{"compound": "NaVH3BP2O10", "space_group": "C2/c", "method": "r²SCAN+U", "maximum integrated spin magnetization within an atomic sphere [μB]": 1.56, "mean spin splitting ⟨ΔEs⟩ of the filled bands (topmost 1 eV) [eV]": 0.008, "mean spin-splitting energy over the first 1 eV of the unoccupied bands [eV]": 0.002, "altermagnetic stabilisation energy, min E_other − min EAM [meV per magnetic atom]": 0.0}
{"compound": "La4As2O4S5", "space_group": "P1", "method": "r²SCAN", "volume [A^3/atom]": 21.1}
{"compound": "tetragonal Ca₂Rh₂In", "space_group": "P4/mbm, No. 127", "method": "r²SCAN", "volume [A^3/atom]": 21.5}
{"compound": "tetragonal MgPd₂Zn", "space_group": "P4/mmm, No. 123", "method": "r²SCAN", "imaginary dielectric function ε2 (interband only) at 0.5 eV": 70, "imaginary dielectric function ε2 (interband only) at 0.75 eV": 29, "imaginary dielectric function ε2 (interband only) at 1 eV": 22, "imaginary dielectric function ε2 (interband only) at 1.25 eV": 17, "imaginary dielectric function ε2 (interband only) at 1.5 eV": 13, "imaginary dielectric function ε2 (interband only) at 2 eV": 10}
{"compound": "orthorhombic Au₃Al₂", "space_group": "Pnma, No. 62", "method": "r²SCAN", "Au 5d PDOS at EF (states/eV/Au atom)": 0.052, "Al 3p PDOS at EF (states/eV/Al atom)": 0.26}
{"compound": "monoclinic Zr₂CuAl₂", "space_group": "C2/m, No. 12", "method": "r²SCAN", "C11 [GPa]": 240, "C12 [GPa]": 73.9, "C13 [GPa]": 57.5, "C22 [GPa]": 182, "C23 [GPa]": 99.2, "C33 [GPa]": 201}
{"compound": "tetragonal ScMgRh₄Ga₂", "space_group": "P4/mmm, No. 123", "method": "r²SCAN", "average Bader volume of Sc [Å^3]": 9.1, "average Bader volume of Mg [Å^3]": 4.9, "average Bader volume of Rh [Å^3]": 18.9, "average Bader volume of Ga [Å^3]": 12.5}
{"compound": "Sr2Fe4GeP3", "space_group": "Amm2", "method": "r²SCAN", "calculated band gap [eV]": 0.00}
{"compound": "trigonal Mo₂Te₃Se", "space_group": "P3m1, No. 156", "method": "r²SCAN+rVV10 shifted to the HSE06 gap", "ordinary-ray index of refraction at a wavelength of 589 nm": 5.57, "refractive index n in the crystallographic c direction at λ = 589 nm": 4.11}
{"compound": "La4CoSn2", "space_group": "P21/m", "method": "r²SCAN", "n(La 5d) per atom summed over filled states": 2.1, "centre of gravity of the occupied La 5d states with respect to the Fermi energy [eV]": -1.73, "n(La 4f) per atom summed over filled states": 0.2, "centre of gravity of the occupied La 4f states with respect to the Fermi energy [eV]": -1.43, "n(Co 3d) per atom summed over filled states": 7.9, "centre of gravity of the occupied Co 3d states with respect to the Fermi energy [eV]": -1.99}
{"compound": "orthorhombic Ba₂PtSn₃", "space_group": "Fmmm, No. 69", "method": "r²SCAN", "ratio of absorption cross-section to particle volume for a small sphere suspended in water at wavelengths of 400 to 700 nm [μm²/μm³]": 16, "ratio of absorption cross-section to particle volume for a small sphere suspended in water at wavelengths of 700 to 1350 nm [μm²/μm³]": 5.6}
{"compound": "rhombohedral Cs₂Pa₃NpO₁₂", "space_group": "R3̄m, No. 166", "method": "r²SCAN + spin-orbit coupling", "valence-band spin splitting [meV]": 0.00, "valence-band spin-splitting strength αv [eV Å]": 0.00, "conduction band spin-splitting energy [meV]": 0.00, "spin-splitting parameter α of the conduction band [eV Å]": 0.00}